Computed values

Within r2SCAN+D3(BJ)-ATM, AgHgPTe4 (Pc) is found to have a CBM effective mass of 0.11 m0.
Within DFT-r2SCAN, Mg2BeSTe2 (Imm2) is found to have a CBM effective mass of 0.35 m0.
Within SOGGA11, In2 Mg1 O6 Sn1 (P-3m1, #164) is found to have a CBM effective mass of 0.20 m0.
Within r2SCAN+SOC, ordered In0.2Ga0.8As (R3m, #160) is found to have a CBM effective mass of 0.03 m0.
Within WC, S1 Se2 Sr3 (P-3m1, #164) is found to have a CBM effective mass of 0.39 m0.
Within DFT-PBEsol, Cd1 Mn1 O2 Se2 Sr2 (Cm, #8) is found to have a CBM effective mass of 0.24 m0.
Rb2NaLiBr4 (P4mm) was studied in DFT-PBEsol, where its CBM effective mass equals 0.38 m0.
Within r2SCAN+D3(BJ), Bi4 Cl3 I1 S4 (P3m1, #156) is found to have a CBM effective mass of 0.47 m0.